Computed values

1. ZnFeSn2O6 (space group P1): r2SCAN+U and HSE06 highest polar longitudinal frequency 671 cm-1
2. CaCu3Cr2Sb2O12 (space group Pn-3): r2SCAN+U and HSE06 highest polar longitudinal frequency 748 cm-1